Within BSE on r2SCAN, C2Cl4F2 (space group Pnma) (element: C, site: C2) is found to have a Bethe-Salpeter exciton binding energy Eb of the first C 1s absorption peak of 5.1 eV and a carbon K-edge XANES linear dichroic signal of 13.40 Mb.